formula & space group & system & functional & remark & result \\
\hline
MoWAu₄ & Amm2 & - & MACE-MPA-0 (machine-learned potential) & - & volume 16.8 Å³/atom \\
TiVRhGa(110) & F4̄3m & 4.3 Å film & r²SCAN & - & work function 4.34 eV \\
LaAg₂Zn & R3̄m & - & GGA-PBEsol & - & elastic constant C13 50.34 GPa; elastic constant C33 82.05 GPa; elastic constant C44 25.35 GPa; Poisson's ratio (Hill average) 0.340; longitudinal speed of sound in a polycrystal 3.609 km/s; transverse speed of sound in a polycrystal 1.778 km/s \\
Ga₄Al₄AsSb₇ & Cm & Mg_Al center (site 4 of 4), 1 in 12 & optB88-vdW & - & calculated widest gap near the Fermi level 0.341 eV; calculated gap between filled and empty levels 0.000 eV \\
Ba₂NiSbO₆ & Fm3̄m & - & r²SCAN & - & volume 12.9 Å³/atom \\
Co3Si & Cmcm & (001) surface, 10.9 Å film & BLYP & - & density of states within about 0.2 eV of the Fermi level 0.932 states/eV per atom; largest spin moment on one atom 1.695 μB \\
Hf₂TiPt₂NiAl₃ & Amm2 & - & OFR2 & - & density of states within about 0.4 eV of the Fermi level 0.436 states/eV per atom \\
ZrTiPt₂Si₂ & Pmc2₁ & - & MACE-MPA-0 (machine-learned potential) & without LO-TO splitting & highest zone-center phonon frequency 371 cm-1 \\
Rb₂PdBr₃I & Amm2 & - & r²SCAN & - & volume 39.5 Å³/atom \\
Hf2CoNi & P4/mmm & Ti substituting for Hf, 1 in 16 & r2SCAN+SOC & - & density of states within about 0.4 eV of the Fermi level 0.932 states/eV per atom \\
TaCu5 & - & (101) film, about 10 Å thick ({301} on the underlying tetragonal axes) & BEEF-vdW & - & density of states within about 0.2 eV of the Fermi level 0.451 states/eV per atom \\
V₂CrB₆ & P6/mmm & - & SevenNet-0 (machine-learned potential) & - & shear modulus (Hill average) 59.19 GPa; Young's modulus (Hill average) 166.2 GPa; elastic constant C11 490.4 GPa; elastic constant C12 325.4 GPa; elastic constant C13 188.0 GPa; elastic constant C33 335.0 GPa \\
Hf₃TiPd₂ & P4mm & - & SG4 & doubtful: it includes the strain energy of another functional's geometry & formation energy -0.49 eV/atom \\
RuCu₃Zn₄ & P4/mmm & Vac_Ru× center, 32-atom cell & r²SCAN & - & density of states within about 0.4 eV of the Fermi level 0.352 states/eV per atom \\
RaAs₂O₆ & P3̄1m & - & r2SCAN+D3(BJ)-ATM & - & calculated smallest direct gap 4.403 eV \\
CoSb₂O₃Br₂ & P1̄ & 2D sheet, 2 layers & rVV10 & not the ground state & hole mass (harmonic mean over directions) 1.911 m_e; largest spin moment on one atom 2.423 μB \\